Computed values

At the r2SCAN+rVV10 level, PbNdV₂O₅ (P4/mmm) shows a spin polarisation near the Fermi level of 81.41 % and a largest spin moment on one atom of 2.795 μB.
At the GGA-PBE level, CaIrO₃ (Cmcm) (under an applied pressure of 12 GPa) shows a spin polarisation near the Fermi level of -9.23 %.
At the GGA-PBE level, RuIr (Pm-3m) (lattice fixed to that of RuTa) shows a spin polarisation near the Fermi level of -21.07 % and a largest spin moment on one atom of 1.054 μB.
At the GGA-PBEsol level, MgCoTi₄O₈ (F-43m) shows a spin polarisation near the Fermi level of -32.42 %.
According to GGA-PBEsol, a 2D sheet of VSnSe₄ (remark: doubtful) has a spin polarisation near the Fermi level of 50.58 % and a largest spin moment on one atom of 0.840 μB.
At the GGA-PBEsol level, Cr4CN3 (Pm-3m) (remark: not the ground state; doubtful) shows a spin polarisation near the Fermi level of 30.10 %, an elastic constant C11 of 573.8 GPa, an elastic constant C12 of 153.2 GPa, a Poisson's ratio (Hill average) of 0.302 and a longitudinal speed of sound in a polycrystal of 8.462 km/s.
According to GGA-PBE, Pb₂RuSnO₆ (P4/mmm) (under an applied pressure of 15 GPa) has a spin polarisation near the Fermi level of 8.84 %.
At the GGA-PBE level, La2AlRuO6 (R-3) shows a spin polarisation near the Fermi level of -92.46 % and a largest spin moment on one atom of 0.719 μB.
At the GGA-PBE level, VHfCN (P4/mmm) (+2% biaxial strain in the (001) plane, other dimensions held) (remark: doubtful) shows a spin polarisation near the Fermi level of 29.70 %, a largest spin moment on one atom of 0.478 μB and an energy relative to the unstrained cell of 15.21 meV/atom.
According to r²SCAN, HfCo (Pm-3m) (lattice fixed to that of TiCo) (remark: doubtful) has a spin polarisation near the Fermi level of 60.43 %.
According to GGA-PBEsol, L12 Fe3Ni (Pm-3m) (remark: doubtful) has a spin polarisation near the Fermi level of -15.45 %, a shear modulus (Hill average) of 50.52 GPa, a Young's modulus (Hill average) of 118.2 GPa, an elastic constant C11 of 77.51 GPa, an elastic constant C12 of 50.58 GPa and an elastic constant C44 of 111.9 GPa.
According to WC, Ba₂NiMoSe₆ (Fm-3m) (under an applied pressure of 6 GPa) (remark: doubtful) has a spin polarisation near the Fermi level of 19.14 % and a largest spin moment on one atom of 0.614 μB.
At the GGA-PBE level, MnFePt₆ (Fm-3m) shows a spin polarisation near the Fermi level of -5.55 %, a shear modulus (Hill average) of 83.81 GPa, a Young's modulus (Hill average) of 223.3 GPa, an elastic constant C11 of 303.1 GPa, an elastic constant C12 of 180.4 GPa and an elastic constant C44 of 103.3 GPa.
At the GGA-PBE level, La2RuVO6 (P4/mmm) (at 7.5 GPa) shows a spin polarisation near the Fermi level of 61.43 %.
At the GGA-PBEsol level, Cu₂CdSnO₄ (P-3m1) ((0001) plane strained biaxially by +3.6%) shows a spin polarisation near the Fermi level of -38.84 %, a largest spin moment on one atom of 0.180 μB and a mean in-plane stress, positive in tension of 3.938 GPa.
At the GGA-PBEsol level, a 2D sheet of CoSb₂Te₄ shows a spin polarisation near the Fermi level of 51.15 % and a largest spin moment on one atom of 0.916 μB.
According to GGA-PBEsol, CoNi₄Cu₅ (P-6m2) has a spin polarisation near the Fermi level of -24.34 % and a largest spin moment on one atom of 1.601 μB.
At the GGA-PBE level, ordered Ba₀.₅Ca₀.₅RuO₃ (P4/mmm) (lattice fixed to that of BaSrRu₂O₆) shows a spin polarisation near the Fermi level of -7.36 %.
At the GGA-PBEsol level, MnNi₂Si (Pm-3m) (remark: not the ground state; doubtful) shows a spin polarisation near the Fermi level of -37.08 %, a largest spin moment on one atom of 3.643 μB and an energy relative to the Fm-3m order of 81.24 meV/atom.
According to GGA-PBE, HfVN₂ (P4/mmm) (remark: doubtful) has a spin polarisation near the Fermi level of 51.16 % and a largest spin moment on one atom of 1.252 μB.
At the LDA level, Ge₂V₂Te₅ (P-3m1) shows a spin polarisation near the Fermi level of 95.75 % and a largest spin moment on one atom of 1.902 μB.
According to GGA-PBEsol, Bi₂RuFeO₆ (R3) (remark: doubtful) has a spin polarisation near the Fermi level of 47.90 %.
According to LAK, Ba₃RuTi₂O₉ (P4/mmm) has a spin polarisation near the Fermi level of -75.75 %.
At the SCAN level, AgCuCoSn (F-43m) (under an applied pressure of 10 GPa) (remark: doubtful) shows a spin polarisation near the Fermi level of -4.48 % and a largest spin moment on one atom of 1.635 μB.